Q: What does HSE give for TiFeSi [Pnma, No. 62]?
A: The density of states N(E) averaged over approximately EF ± 0.4 eV is 0.130 states/eV per atom.

Q: What does GGA-PBEsol give for neutral Vac_Ca (14-fold site) in CaPt3B [P-31m, No. 162] (simulation box of 30 atoms)?
A: The density of states N(E) averaged over approximately EF ± 0.4 eV is 0.277 states/eV per atom.